Calculated properties

formula & space group & case & theory & remark & result \\
\hline
trigonal CdCo$_2$F$_6$ & P-31m, no. 162 & (10-10)-oriented surface, film thickness 13.4 Å & HSE06 hybrid DFT & - & ionization energy 7.15 eV \\
rhombohedral Co$_2$PdNi$_5$ & R3m, no. 160 & (11-20)-oriented surface, film thickness 6.3 Å & r2SCAN meta-GGA & - & surface energy 2.18 J/m2 \\
tetragonal SrLa$_2$S$_2$F$_4$ & I4/mmm, no. 139 & (100)-oriented surface, film thickness 8.0 Å & r2SCAN meta-GGA & - & surface energy 0.78 J/m2 \\
ZrSn3S8 & P3m1 & P substituting for S (site 4 of 8), 1 in 24 & RS-DDH & - & theoretical widest gap near the Fermi level 1.174 eV; theoretical gap between filled and empty levels 1.174 eV; net spin moment of the cell 1 μB; largest spin moment on one atom 0.300 μB \\
Rh4Ni5 & I4/mmm & (100) surface, 11.6 Å film & HSE06 hybrid DFT & - & largest spin moment on one atom 1.266 μB \\
chalcopyrite CdGeP$_2$ & I-42d, no. 122 & As incorporated on the Ge sublattice (AsGe), sublattice concentration 1/8 & DFT (PBEsol) & - & substitution energy 1.34 eV \\
TiTaWRu & P4mm & (110) surface, 17.7 Å film & DFT-LDA & - & density of states within about 0.2 eV of the Fermi level 0.807 states/eV per atom \\
rhombohedral BaMgS$_2$O$_8$ & R-3, no. 148 & Se incorporated on the S sublattice (SeS), sublattice concentration 1/8 & r2SCAN+D3(BJ) & - & substitution energy 3.70 eV \\
Hg2Zn3Se2Te3 & R3m & (11-20) surface, 8.6 Å film & HSE06 hybrid DFT & - & mean distance to the nearest neighbour 2.538 Å; distance between the film's outermost nuclei 6.982 Å; shortest distance between two atoms 2.403 Å \\
orthorhombic Nb$_6$Mo$_5$Al & Immm, no. 71 & - & PET-MAD-S 1.6 (machine-learned potential) & without LO-TO splitting & top optical phonon 304 cm-1 \\
monoclinic MgCuInTe$_3$ & Cm, no. 8 & (010)-oriented surface, film thickness 6.6 Å & r2SCAN meta-GGA & - & electron affinity 3.99 eV \\
tetragonal TiIr$_2$In & I4/mmm, no. 139 & Hf incorporated on the Ti sublattice (HfTi), 20% Hf-doped & DFT (PBEsol) & - & density of states within about 0.4 eV of the Fermi level 0.306 states/eV per atom \\
orthorhombic Pb$_3$SnSe$_4$ & Pmn2$_1$, no. 31 & Sb incorporated on the Pb sublattice (SbPb) (site 1 of 2), sublattice concentration 1/12 & WC & doubtful: it includes the strain energy of another functional's geometry & substitution energy 1.17 eV \\
monoclinic Al$_3$InAsSb$_3$ & Cm, no. 8 & - & MACE-MPA-0 (machine-learned potential) & - & shear modulus (Hill average) 23.74 GPa; Young's modulus (Hill average) 61.66 GPa; highest zone-centre vibration of the computed cell 306.8 cm⁻¹; energy of mixing from In4AsSb3 and Al4AsSb3 in the I-42m structure 5.340 meV/atom; Poisson's ratio (Hill average) 0.299; Vickers hardness (empirical estimate) 3.585 GPa \\
IrRhZnSn & - & (110) film, approx. thickness 9 Å, Co instead of the outermost Ir & DFT (PBEsol) & - & density of states within about 0.2 eV of the Fermi level 0.634 states/eV per atom; spin polarisation near the Fermi level -36.56 %; largest spin moment on one atom 0.836 μB \\
tetragonal MgLaRhGe$_2$ & I-4m2, no. 119 & (100)-oriented surface, film thickness 10.4 Å & DFT (PBEsol) & - & theoretical band gap 0.00 eV \\
Hf3NbCN2 & Imm2 & (010) surface, 9.0 Å film & r2SCAN+SOC & doubtful: it includes the strain energy of another functional's geometry & surface energy 1.60 J/m2 \\
rhombohedral Ti$_3$Nb$_2$Al$_2$ & R-3m, no. 166 & (0001)-oriented surface, film thickness 13.3 Å & DFT-LDA & doubtful: it includes the strain energy of another functional's geometry & surface energy 2.69 J/m2 \\
SiCO4 & P1 & - & r2SCAN meta-GGA & - & volume 11.9 Å³/atom \\
Ag4AlGa3Te8 & P1 & - & r2SCAN meta-GGA & - & mean electron mass 0.11 m_e \\
AuCu5 & P-62m & (10-10) surface, 11.7 Å film & HSE06 hybrid DFT & doubtful & work function 4.25 eV \\
orthorhombic BaO$_3$ & Aea2, no. 41 & P incorporated on the O sublattice (PO) (5-fold site), 4.17% P-doped & r2SCAN meta-GGA & doubtful: the cell isn't fully relaxed & net spin moment of the cell 1 μB; largest spin moment on one atom 0.112 μB \\
monoclinic Ti$_3$SiO$_8$ & Cm, no. 8 & neutral O vacancy (VO) (site 6 of 8), 36-atom cell, chemical potentials of the pure elements & vdW-DF-C09 & doubtful: it includes the strain energy of another functional's geometry & defect formation energy 5.69 eV \\
orthorhombic MgLa$_2$ & Cmcm, no. 63 & - & PBEsol+D3(BJ) & - & density of states within about 0.2 eV of the Fermi level 1.256 states/eV per atom \\